Simulation summary

Within AFQMC on cohesion (with the RPA's size correction), wurtzite-derived Mg2SbN3 is found to have an AFQMC cohesive energy of 3.95 eV atom⁻¹ and a correlation fraction of the cohesive energy (E_coh^corr/E_coh) of 53 %.